| crystal | space group | method | remark | incompressibility [GPa] |
|---|---|---|---|---|
| AlInN4Sc2 | P4/mmm | MACE-MPA-0+D3(BJ) (machine-learned potential) | - | 211 |
| Ag2Rb2Se4Th | C2/m | GGA-PBEsol | - | 33 |
| N4VZr4 | I4/m | PET-OMat-S (machine-learned potential) | - | 174 |
| Hg4Mg2S2SeTe3 | P1 | GGA-PBEsol | - | 45 |
| Cd3HgS3Te | Pmm2 | GGA-PBEsol | - | 55 |
| mercuric cyanamide | C2/m | GGA-PBEsol | - | 89 |
| AgCd2Cu3Se8Sn2 | C2 | PET-OMat-S (machine-learned potential) | - | 50 |
| AsB5P2Sb2 | R3m | MACE-MPA-0 (machine-learned potential) | - | 140 |
| As2Au3KNa2 | R-3m | GGA-PBEsol | - | 35 |
| Mg2SSe4TeZn4 | Cm | MACE-MPA-0 (machine-learned potential) | - | 50 |
| B3CGa4Zr8 | R-3m | PET-OMAD-S (machine-learned potential) | - | 112 |
| Ca2MnO8V2 | C2/m | GGA-PBEsol | - | 138 |
| GaIS | Pmn21 | rVV10 | - | 21 |
| Pt4Rh3Ru2 | C2/m | GGA-PBEsol | - | 300 |
| Na4In4As3P | P1 | GGA-PBEsol | - | 31 |
| BrI3Mg2 | Pm | PET-MAD-S 1.6+D3(BJ) (machine-learned potential) | - | 17 |
| O4PdRu | Cmmm | SevenNet-0 (machine-learned potential) | - | 208 |
| MnNi3Se2Te2 | Cmm2 | MACE-MPA-0 (machine-learned potential) | - | 44 |
| BaEu3O10Ti4 | I4/mmm | MACE-MPA-0 (machine-learned potential) | - | 128 |
| CuLa2Si | R3m | GGA-PBEsol | - | 53 |
| Pt2Pd4In | C2/m | PET-MAD-S 1.6 (machine-learned potential) | - | 175 |
| Sr6Al3GaAs8 | P1 | PET-OMAD-S+D3(BJ) (machine-learned potential) | - | 50 |
| As2K5Rb | P3m1 | PET-OMAD-S (machine-learned potential) | - | 13 |
| PtRh2Sc | P4/mmm | GGA-PBEsol | - | 219 |
| ScNiLiAl | Imm2 | PET-OMat-S (machine-learned potential) | - | 85 |
| C2Cr3Hf4N5 | R3m | PET-OMat-S (machine-learned potential) | - | 212 |
| La4Y4Sc | I4/mmm | PET-MAD-S 1.6 (machine-learned potential) | - | 33 |
| TaNbW2Ru4Co8 | I4mm | SevenNet-0 (machine-learned potential) | - | 264 |
| Ge2Si5C | I-4 | r2SCAN meta-GGA | - | 110 |
| CaCuCl4 | I4/mcm | PET-OMat-S (machine-learned potential) | - | 40 |
| Ga12Mn | Im-3 | r2SCAN meta-GGA | doubtful | 57 |
| Al8Ir2V | Immm | MACE-MPA-0 (machine-learned potential) | - | 151 |